Computed values

Compound, System, Functional, Remark, Forward activation barrier from the adsorbed reactant [eV], "TS energy shift, covered minus clean surface, gas-referenced [eV]"
reaction Ru(EtCp)(dmpd)* → Ru(cyclo[C(CHCH3)CHCHCHCH])(dmpd)* + H* on Ru(0001) precovered with 7.5 O per nm², "1.59 nm² cell, dmpd: 2,4-dimethylpentadienyl", rev-vdW-DF2, "this method missed its lab check on clean surfaces' barriers; the barrier may be too high, as the path starts above the reactants' lowest state", 0.86, 0.58